PBEsol predicts that Co (P6_3/mmc) (under uniaxial tension along [10-10], all other stress components relaxed) (remark: past the first instability in PBEsol) has a lowest phonon frequency (over a small supercell's wavevectors without the translations, negative if imaginary, at 12.5% tensile strain) of 2.63 THz, a lowest phonon frequency (over a small supercell's wavevectors without the translations, negative if imaginary, at 15% tensile strain) of 2.18 THz and a lowest phonon frequency (over a small supercell's wavevectors without the translations, negative if imaginary, at 17.5% tensile strain) of 1.69 THz.